At the PBEsol level, rock-salt ScP (Fm-3m, #225) shows a bulk modulus of 104 GPa.